Simulation summary

V4NiGaC2 (P-6m2), Ga-site Al, substituted fraction x = 1/4 / r²SCAN / density of states within about 0.4 eV of the Fermi energy: 0.583 states/eV per atom